Simulation summary

compound & symmetry & theory & mass density [g/cm^3] & mean distance to the closest neighbouring atom [Å] & cell parameter a [Å] & b [Å] & length of lattice vector c [Å] & angle between the a and c axes of the conventional cell [deg] \\
\hline
Se3S5 & Cm & PBE+D3(BJ) & 3.837 & 2.199 & 8.357 & 5.120 & 8.035 & 90.15 \\